Hf₃ZrTeS₄Se₃ [Cm] by MACE-MPA-0 (machine-learned potential) (remark: doubtful: it includes the strain energy of another functional's geometry) => mixing enthalpy with respect to Cm Hf₃ZrS₅Se₃ and Cm Hf₃ZrTe₅Se₃ 1.035 meV per atom